PBE gives the (110) surface plane of monoclinic trinickel tetraselenide (slab thickness = 10.4 Å) a near-Fermi-level density of states (DOS, window half-width ≈ 0.2 eV) of 0.587 states/eV per atom.
PBEsol predicts that the (111) surface of Cs2TeI6 in Fm-3m (13.4 Å film) has an avg. NN distance r<sub>NN</sub> of 3.165 Å, a slab thickness between the outermost nuclei of 10.07 Å and a shortest interatomic distance of 2.924 Å.
PET-MAD-S 1.6 (machine-learned potential) predicts that the (11-20) surface of NbSiC2 in R3m (4.8 Å film) has a surface energy per unit area of 2.08 J/m^2.
PBEsol predicts that Cs<sub>2</sub>O<sub>6</sub>BrCl in Cm, no. 8 has a harmonic average of the effective mass of holes over crystal directions of 2.463 m_0, a Voigt–Reuss–Hill shear modulus of 9.54 GPa and an E<sub>VRH</sub> of 24.15 GPa.
PBE+rVV10L gives the (110) surface plane of molybdenum in Im-3m, no. 229 (slab thickness = 4.5 Å) (remark: doubtful: it includes the strain energy of another functional's geometry) a surface energy per unit area of 3.06 J/m^2. As measured, Mo (Im-3m) has a mean surface energy of 1.96 J/m² (at melting point).
PBEsol predicts that GaAl<sub>3</sub>Cd<sub>2</sub>Se<sub>8</sub> in C2, no. 5 has a ΔH<sub>f</sub> of -0.72 eV per atom.
RPBE gives Pb<sub>2</sub>Au<sub>4</sub>P<sub>3</sub>Sb in Cm, no. 8 (remark: doubtful: it includes the strain energy of another functional's geometry) a ΔH<sub>f</sub> of -0.02 eV per atom.
PBE predicts that CuNi in P-6m2, no. 187 (remark: doubtful) has a near-Fermi-level density of states (DOS, window half-width ≈ 0.4 eV) of 1.074 states/eV per atom.
PBEsol predicts that the (110) surface plane of TiLuN<sub>2</sub> in P4/mmm, no. 123 (slab thickness = 8.9 Å) has a surface energy per unit area of 1.09 J/m^2.
rSCAN predicts that the (110) surface of rock-salt PbSe in Fm-3m (4.4 Å film) has an EA of 3.24 eV. Experiment gives PbSe (Fm-3m) an electron affinity of 4.2 eV.
PET-OMAD-S (machine-learned potential) predicts that AgCu in P4/nmm has a cell volume per atom of 14.0 Å³/atom.
PBEsol gives the (001) surface plane of Ta<sub>3</sub>Ge<sub>5</sub>Si in C2, no. 5 (slab thickness = 13.4 Å) a near-Fermi-level density of states (DOS, window half-width ≈ 0.2 eV) of 0.637 states/eV per atom.